First-principles data

| crystal | system | theory | result |
|---|---|---|---|
| the transition state of the gas-phase silylation Cu(iPr-amd) + Si2H6 → Cu(SiH3) + SiH3N(C(CH3)(NCH(CH3)2))(CH(CH3)2) | singlet path; iPr-amd: N,N'-diisopropylacetamidinate | ωB97X-D3(BJ) | r_Si–N (forming bond) 2.33 Å; Mayer bond order (MBO) of the Si–N bond being formed 0.32 |
| fifth transition state in the aqueous cleavage of the Si-N bond of Si(NH2)2F-NHSiH3 (a cluster model of silicon nitride) by F⁻ | 6 further explicit waters, etchant at 1 mol/L, associative path; at this point: Si-F forms and H transfer | B3LYP-D4/C-PCM | Si–N(leaving group) distance 1.740 Å; unsigned wavenumber of the imaginary mode 56 cm^-1; length of the partially formed Si-F bond 2.603 Å; attack angle relative to the bond to the leaving group 172 ° |
| first transition state in the aqueous cleavage of the Si-N bond of Si(OH)3-N(SiH3)2 (a cluster model of silicon nitride) by acid hydrolysis with H3O⁺ | 3 further explicit waters, etchant at 1 mol/L, associative path; at this point: Si-O forms | B3LYP-D4/C-PCM | Si–N(leaving group) distance 1.875 Å; unsigned wavenumber of the imaginary mode 100 cm^-1; length of the partially formed Si-O bond 2.431 Å; attack angle relative to the bond to the leaving group 175 ° |
| third intermediate in the aqueous cleavage of the Si-N bond of Si(NH2)(OH)2-NHSiH3 (a cluster model of silicon nitride) by HF2⁻ | 3 further explicit waters, etchant at 1 mol/L, associative path; at this point: adduct | B3LYP-D4/C-PCM | Si–N(leaving group) distance 2.011 Å; new-bond length d(Si–F) 1.656 Å; angle subtended at the central atom by the added group and the leaving group 86 ° |
| the fifth transition state in the aqueous cleavage of the Si-N bond of Si(SiH3)(NH2)2-NHSiH3 (a cluster model of silicon-rich nitride) by water (helped by H3PO4) | 3 further explicit waters, etchant at 1 mol/L, associative path; at this point: Si-N breaks | B3LYP-D4/C-PCM | Si–N(leaving group) distance 2.422 Å; unsigned wavenumber of the imaginary mode 83 cm^-1 |
| first saddle point on the reaction path for Si–N bond breaking by water with H$_3$PO$_4$ assistance in the water-solvated SiCN model cluster Si(CH$_2$SiH$_3$)(OH)$_2$-NHSiH$_3$ | 3 further explicit waters, etchant at 1 mol/L, associative path; at this point: Si-O forms | B3LYP-D4/C-PCM | Si–N(leaving group) distance 1.914 Å; unsigned wavenumber of the imaginary mode 76 cm^-1; length of the partially formed Si-O bond 2.385 Å; attack angle relative to the bond to the leaving group 177 ° |
| the first transition state in the aqueous cleavage of the Si-N bond of SiCl(OH)2-NHSiH3 (a cluster model of nitride with leftover Cl) by F⁻ | 3 further explicit waters, etchant at 1 mol/L, associative path; at this point: Si-F forms | B3LYP-D4/C-PCM | Si–N(leaving group) distance 1.706 Å; unsigned wavenumber of the imaginary mode 124 cm^-1; length of the partially formed Si-F bond 2.388 Å; attack angle relative to the bond to the leaving group 78 ° |
| TS2 for cleavage of the Si–N bond of the SiCN model cluster Si(CH$_3$)(NH$_2$)$_2$-NHSiH$_3$ by H$_3$PO$_4$ in water | 3 further explicit waters, etchant at 1 mol/L, associative path; at this point: 2 H transfers | B3LYP-D4/C-PCM | Si–N(leaving group) distance 1.731 Å; unsigned wavenumber of the imaginary mode 728 cm^-1 |